Calculated properties

At the RPBE//rev-vdW-DF2 level, atomic Ru adsorbed on Ru(0001) precovered with 7.9 SiF per nm² (surface cell area 1.02 nm²) (remark: the same calculation in rev-vdW-DF2 missed its lab check on clean surfaces; the layer has a lower arrangement that the search missed; the search may have missed a lower arrangement of the layer) shows a formation energy (against Ru(s)) of 0.61 eV and a change in adsorption energy from the clean surface (positive if weaker) of -0.63 eV. At the r²SCAN+rVV10//rev-vdW-DF2 level, SiH3 adsorbed on Mo(110) precovered with 1.7 (CH3)3CN per nm² (1.75 nm² cell) (remark: the same calculation in rev-vdW-DF2 missed its lab check on clean surfaces; an adsorbed state may be short-lived) shows a formation energy (against SiH4(g) and H2(g)) of -2.44 eV. According to rev-vdW-DF2, CF2C(O)O* on Rh(211) (remark: this method missed its lab check) has a formation energy (against H2O(g), CH4(g), HF(g) and H2(g)) of 3.48 eV. According to DFT-r2SCAN, interstitial Ir in Ir (Fm-3m) (Ir-Ir dumbbell on Ir's site, oriented about ⟨100⟩) (remark: not checked against measurements) has a formation energy of 8.71 eV.